compound & system & theory & remark & result \\
\hline
bare (0001) β-Si$_{3}$N$_{4}$ & S atom (bonded to 2 H, and to Si of the surface) of intact adsorbed H2S, θ = 0.67 nm⁻² & PBEsol ΔSCF on r2SCAN+rVV10 geometries & its lab check passed, but had no case like this; the surface is metastable, as it has a lower form; at best metastable, as a reacted form is lower & BE(S 2p3/2) relative to E$_{vac}$ of the surface prior to adsorption (single-line experimental calibration) 170.80 eV \\
bare TiN(100) & S atom (in F2S, which has no bond to the surface; bonded to 2 F) of reacted SF6 (split into F2S (with no bond to the surface) and 4 × F (on Ti)), coverage 0.86 per nm² & PBEsol ΔSCF on r2SCAN+rVV10 geometries & its lab check passed, but had no case like this; other products may be lower; a charge-transfer final state, so the main line may lie higher & S 2p3/2 XPS peak position on a Fermi-referenced binding-energy scale calibrated with one measured line 164.69 eV \\
SiO$_{2}$-covered Si(001) (model #3) & added S atom (bonded to 2 Si at 2.12 Å with an angle of 114°; 1.9 Å into the Si from the interface) at a regular Si-Si bond with added S (charge 0; 1.5 Å into the Si from the interface) in a stack & r2SCAN ΔSCF on HSE06 geometries & atoms' shifts narrowly missed their lab check; one small model of the interface & Si-VBM-referenced S 2p3/2 binding energy E$_{b}$ with single-line calibration to experiment 161.60 eV \\
bare zinc-blende ZnS(110) & surface S atom (bonded to 3 Zn; level with the surface's top heavy atom; one of 6 alike) & HSE06 ΔSCF on r2SCAN+rVV10 geometries & its lab check passed, but had no case like this & S 2p3/2 binding energy (referenced to the vacuum level, calibrated to one measured line) 166.85 eV; S 2p3/2 CLS relative to the substrate component -0.21 eV \\
clean (10$\bar{1}$0) surface of GaN & S atom (in SH; bonded to H, and to Ga of the surface) of reacted H2S (split into SH (on Ga) and H (on N)), θ = 1.01 nm⁻² & PBEsol ΔSCF on r2SCAN+rVV10 geometries & its lab check passed, but had no case like this; other products may be lower & BE(S 2p3/2) relative to E$_{vac}$ of the surface prior to adsorption (single-line experimental calibration) 167.05 eV \\
adsorbate-free Ge(100) with buckled Ge-Ge dimers in a p(2×2) arrangement & S atom (bonded to H and C, and to Ge of the surface) of intact adsorbed EtSH, θ = 0.78 nm⁻² & HSE06 ΔSCF on r2SCAN+rVV10 geometries & its lab check passed, but had no case like this; less sure, as electrons probably drifted into a level that the hole pulls down & BE(S 2p3/2) relative to E$_{vac}$ of the surface prior to adsorption (single-line experimental calibration) 168.91 eV \\
clean (10$\bar{1}$0) surface of AlN & S atom (bonded to H and C, and to Al of the surface) of intact adsorbed EtSH, θ = 1.08 nm⁻² & PBEsol ΔSCF on r2SCAN+rVV10 geometries & its lab check passed, but had no case like this; at best metastable, as a reacted form is lower & BE(S 2p3/2) relative to E$_{vac}$ of the surface prior to adsorption (single-line experimental calibration) 169.33 eV \\
clean Rh(111) & S atom (bonded to 4 F, and to 2 Rh of the surface) of intact adsorbed SF4, θ = 1.01 nm⁻² & RPBE ΔSCF on r2SCAN+rVV10 geometries & its lab check passed, but had no case like this & S 2p3/2 XPS peak position on a Fermi-referenced binding-energy scale calibrated with one measured line 166.66 eV \\